Calculated properties

Within TASK on r²SCAN geometries, heavily N-doped 4H-SiC (P6_3mc) with 2.08% substitution on the Si sublattice (1.0×10²¹ cm⁻³) (periodic array of neutral dopants, site beside 4 C (hexagonal), at the undoped r2SCAN lattice, site symmetry 3m, no spin-orbit coupling) (remark: not checked against measurements; another form is close in energy, and other methods may prefer it) is found to have a change in energy on doping of the lowest component of the split majority-spin conduction band edge of -0.140 eV, a spectral weight of the lowest majority-spin level of the split conduction band minimum of 21 %, a ΔE on doping (2nd-lowest sublevel of the split CB edge, majority spin) of 0.087 eV, a spectral weight of the second-lowest level into which the conduction band edge splits (majority spin) of 65 %, a shift on doping of the third-lowest level into which the conduction band edge splits (majority spin) of 0.173 eV and a spectral weight of the third-lowest level into which the conduction band edge splits (majority spin) of 9 %.